{"compound": "Mo3WTe8", "space_group": "Imm2", "method": "revTPSS", "calculated bandgap energy [eV]": 0.74}
{"compound": "LaAgO2", "space_group": "P63/mmc", "system": "at 10 GPa", "method": "r²SCAN", "calculated bandgap energy [eV]": 3.38}